First-principles data

With RPBE on r2SCAN geometries, we obtain for the recoil ejection of W from the surface of initially adsorbate-free W(110) slab with O added at an areal density of 4.7 nm⁻² (W kicked along the outward surface normal, bonded to the surface by 10 W-W and 2 W-O bonds, 1.15 Å beneath the topmost atom, 0.85 nm² supercell, T = 0 K) (remark: the same calculation in r2SCAN missed its lab check on differences between elements' cohesive energies; the free atom's calculated spin isn't the real one's) a frozen-atom removal energy (to take neutral W far away with every atom frozen) of 10.00 eV.

With DFT-HSE06, we obtain for interstitial O near the interfaces of the Hf0.5Zr0.5O2/SiO2 stack on Si(001) (1.5 Å into the amorphous SiO2 from interface 3, the second interface of SiO2 with Hf0.5Zr0.5O2, bonded to 1 O + 1 Si at charge 0, bonded to 2 Si at charge -2) (remark: one site in one model; shallow levels aren't counted) a stable charge across the gap of Si of -2 e.

With DFT-HSE06, we obtain for the hydrogen–hafnium complex (H_i–Hf_La) in hexagonal lanthanum sesquioxide (charge -1, spin 1/2, about Cs symmetry, nucleus: La with 7 O at 2.34 to 2.76 Å, 3.75 Å from the atom with the most spin) (remark: hardly checked against measurements for such a metal; a lower, rearranged state exists; the cell is far too small for this state; the orbital term is left out, and may be large; the isotropic part lacks core polarization) an isotropic ¹³⁹La hyperfine coupling a of 17.8 MHz and an axial ¹³⁹La hyperfine coupling b (A∥ = a + 2b) of 5.38 MHz.

Calculations on CH3CH2I* → C2H5* + I* on Ir(111) at a MeCp precoverage of 1.9 nm⁻² (supercell area of 1.61 nm²) with harmonic transition-state theory on rev-vdW-DF2 (remark: this method missed its lab check on clean surfaces' barriers; further bonds break past the saddle) yield a log10 of the forward rate constant in s⁻¹ (200 °C) of 9.7, a log10 of the forward rate constant in s⁻¹ (300 °C) of 10.3, a log10 of the forward rate constant in s⁻¹ (400 °C) of 10.7 and a log10 of the backward rate constant in s⁻¹ (300 °C, per site at unit coverages) of -0.2.

With PW6B95-D3(BJ)//ωB97X-D3(BJ), we obtain for the gas-phase abstraction Rh(C2H4)2(acac) + Cl → Rh(CH3C(O)CHC(CH2)O)(C2H4)2 + HCl (acac: acetylacetonate) (remark: the same calculation in ωB97M-V missed its lab check on transition metals' reaction enthalpies) a reaction enthalpy at 298 K of -41.2 kJ/mol.

Calculations on Sn on Hf's site next to interstitial Li in monoclinic HfO2 (P21/c) (charge 0, spin 1/2, about C1 symmetry, nucleus: O with 3 Hf at 2.11 to 2.24 Å and 1 Sn at 2.20 Å, 2.2 Å from the atom with the most spin) with DFT-HSE06 (remark: this charge is never the stable one) yield a net p spin on the atom (in its PAW sphere) of 0.037 electrons.

With ωB97X-D3(BJ), we obtain for gaseous CoCp(C2Me2)(CO)⁺ (doublet, cation of: (2-butyne)(carbonyl)(cyclopentadienyl)cobalt) a zero-point energy of 4.918 eV.

With DD-RSH-CAM, we obtain for palladium incorporated on the hafnium sublattice (Pd_Hf) in hafnium zirconate (P2_1) (ordered phase of the alloy) a distance from the Pd atom to its nearest neighbour, O (charge +2) of 1.90 Å, a displacement of the Pd atom from the lattice site (charge +2) of 0.52 Å, a distance from the Pd atom to its nearest neighbour, O (charge +1) of 1.92 Å, a displacement of the Pd atom from the lattice site (charge +1) of 0.40 Å, a distance from the Pd atom to its nearest neighbour, O (charge 0) of 1.95 Å and a displacement of the Pd atom from the lattice site (charge 0) of 0.34 Å.

With DFT-r2SCAN, we obtain for the iodine interstitial (I_i) in tantalum(III) nitride (P-62m) (most stable site, I takes a site of N and pushes that atom out, I next to 5 Ta and 5 N, host Ta/N displaced off the lattice sites) a shortest I-Ta distance of 2.42 Å, a shortest I-N distance of 2.70 Å, a distance of I from the nearest ideal N site (a vacated one) of 0.59 Å and a distance of I from the nearest vacated Ta site of 1.5 Å.

With r2SCAN on HSE06 geometries, we obtain for the hafnium–carbon complex (Hf_Zr–C_O) in monoclinic zirconium(IV) oxide (charge +1, spin 1/2, on the O site with 3 Zr at a mean 2.09 Å, about C1 symmetry, nucleus: O with 3 Zr at 2.13 to 2.29 Å and 1 Hf at 2.14 Å, 2.68 Å from the atom with the most spin) (remark: in a test radical the isotropic part was over 25% off the all-electron value) an isotropic ¹⁷O hyperfine coupling a of -7.23 MHz and an axial ¹⁷O hyperfine coupling b (A∥ = a + 2b) of -2.18 MHz.

With r2SCAN+rVV10, we obtain for a Ge DB (Ge_2Si back-bonded) near SiO2/relaxed Si0.25Ge0.75(001) (0.5 Å into the Si0.25Ge0.75 from interface 2, total charge 0, reaction: Ge• + NH3 → Ge-NH2 + H) (remark: one path at one site in one model; the bonds that change differ from those named; the released atom ends up bonded, not free; not checked against measurements) an energy of the transition state relative to the neutral dangling bond alone and NH3 in the gas of 0.60 eV and an energy of the final state relative to the neutral dangling bond alone and NH3 in the gas of 0.21 eV.

Calculations on the reaction Ti(N(CH3)2)3(Cp)* → Ti(CH3NCH2)(N(CH3)2)2(Cp)* + H* on Si-terminated C54-TiSi2(111) precovered with 4.4 I per nm² (supercell area of 1.82 nm²) with RPBE//rev-vdW-DF2 yield an energy of the transition state relative to the gas-phase reactant of 2.01 eV.